First-principles data

The 90° partial dislocation of Shockley type in BP (#216) (Burgers vector 1/6⟨112⟩, line along ⟨110⟩, glide plane (111), core structure: glide set, with the double-period reconstruction, dipole array with cores 16 Å apart) was studied in r²SCAN (remark: not checked against measurements), where its length of the most compressed B-P bond, P core equals 1.91 Å, its maximum B–P bond length at the P core equals 2.12 Å and its homonuclear P-P bond length, P core equals 2.30 Å.